According to HSE06 on r2SCAN geometries, an O atom (bonded to 3 Ga; 2.70 Å from the defect) at an O vacancy (charge 0; the missing O was bonded to 3 Ga; nearest metals Ga at 1.4 Å, Ga at 1.7 Å, Ga at 2.3 Å, Ga at 3.3 Å and Ga at 3.4 Å) in amorphous Ga2O3 (remark: such values missed their lab check; a learned potential made the glass; includes a lasting rearrangement of the glass) has a NQCC C_Q for ¹⁷O of 6.76 MHz.